Computed values

According to r²SCAN+rVV10, a surface O atom (bonded to 3 Hf, and to B of the adsorbate; 1.0 Å below the adsorbate-free surface's top heavy atom) beside intact adsorbed BF3 on hydroxylated monoclinic HfO2(-111), with 2.3 terminal OH and 2.3 bridging OH per nm² (coverage 0.76 per nm²) has a distance from O to its nearest bonded Hf neighbour of 2.11 Å, an O-Hf bond length (max) of 2.45 Å and a length of the O-B bond to the adsorbed species of 1.45 Å.